Computed values

| Compound | Symmetry | System | Method | Remark | Substitution energy [eV] |
|---|---|---|---|---|---|
| BaMg2Ga6 | Immm | La substituting for Ba, 1 in 4 | r2SCAN meta-GGA | - | -0.24 |
| monoclinic Pt3Si | No. 12 | arsenic substitutional on silicon (AsSi), 1 in 8 | vdW-DF3-opt1 | doubtful: it includes the strain energy of another functional's geometry | 1.91 |
| cubic Cu2O | No. 224 | sodium substitutional on copper (NaCu), 1 in 16 | PET-OMAD-S+D3(BJ) (machine-learned potential) | - | -1.53 |
| hexagonal ZnTi2N | No. 194 | tungsten substitutional on titanium (WTi), 1 in 16 | GGA-PBEsol | - | 1.81 |
| monoclinic Pt2Te3 | No. 12 | aluminum substitutional on platinum (AlPt) (next to 3 Pt and 3 Te), 1 in 12 | HSE06 hybrid DFT | - | 0.55 |
| Mo2SSeTe2 | - | Bi substituting for Se in a sheet, 1 in 6 | HSE06 hybrid DFT | doubtful: it includes the strain energy of another functional's geometry | 2.24 |
| Y3Cu7Zn2 | C2/m | Zr substituting for Y (16-fold site), 1 in 9 | HSE06 hybrid DFT | doubtful: it includes the strain energy of another functional's geometry | 0.57 |
| fluorite-type CoSi2 | - | tungsten substitutional on silicon (WSi), 1 in 16 | SCAN+rVV10 | doubtful: it includes the strain energy of another functional's geometry | 0.91 |
| cubic CoRuHfSc | No. 216 | iridium substitutional on cobalt (IrCo), 1 in 8 | r2SCAN+rVV10 | doubtful: the cells may be in different spin or electronic states, so their differences needn't come from the stated change | -2.52 |
| Ti2W3C2N3 | P3m1 | S substituting for C (next to 6 W), 1 in 8 | MACE-MPA-0 (machine-learned potential) | - | 1.01 |
| monoclinic ordered MoSe0.5Te1.5 | No. 10 | phosphorus substitutional on selenium (PSe), 1 in 4 | rVV10 | doubtful | 0.87 |
| monoclinic Mg2C3 | No. 14 | chlorine substitutional on carbon (ClC) (2-fold site), 1 in 18 | SCAN | doubtful: it includes the strain energy of another functional's geometry | 4.96 |
| tetragonal ordered Ta0.75Nb0.25Co2 | No. 115 | zirconium substitutional on tantalum (ZrTa) (next to 12 Co and 4 Ta), 1 in 6 | GGA-PBEsol | - | -0.16 |
| NiCu2In | P4/mmm | Cd substituting for In, 1 in 8 | r2SCAN meta-GGA | - | 0.34 |
| tetragonal Ga2RhRu | No. 123 | gold substitutional on rhodium (AuRh), 1 in 8 | BEEF-vdW | doubtful: it includes the strain energy of another functional's geometry | 1.26 |
| Ba2Cu2Cd2S5 | C2/m | Ag substituting for Cu, 1 in 6 | optB88-vdW | doubtful: it includes the strain energy of another functional's geometry | 0.18 |
| orthorhombic WHfSi | No. 62 | antimony substitutional on silicon (SbSi), 1 in 8 | r2SCAN meta-GGA | - | 2.24 |
| monoclinic Ga4CdSb4Se | No. 8 | tellurium substitutional on antimony (TeSb) (site 2 of 4), 1 in 12 | r2SCAN+SOC | doubtful: it includes the strain energy of another functional's geometry | 0.45 |
| cubic Co7Si | No. 225 | germanium substitutional on silicon (GeSi), 1 in 4 | HSE06 hybrid DFT | doubtful: it includes the strain energy of another functional's geometry | 0.61 |
| tetragonal Nb3Be2 | No. 127 | molybdenum substitutional on niobium (MoNb) (12-fold site), 1 in 18 | rMS-RPBEl | doubtful: it includes the strain energy of another functional's geometry | -0.28 |
| KNaCu2Te2 | P-3m1 | Bi substituting for Te, 1 in 8 | GGA-PBEsol | - | 1.60 |
| orthorhombic Hg2Ba | No. 74 | gold substitutional on mercury (AuHg), 1 in 16 | DFT-LDA | doubtful: it includes the strain energy of another functional's geometry | -0.48 |
| cubic ZnN2O6 | No. 205 | silicon substitutional on nitrogen (SiN), 1 in 8 | MACE-MPA-0 (machine-learned potential) | - | -4.58 |
| triclinic CaAsSe3 | No. 1 | silicon substitutional on arsenic (SiAs) (site 1 of 2), 1 in 6 | PET-OMat-S (machine-learned potential) | - | 0.24 |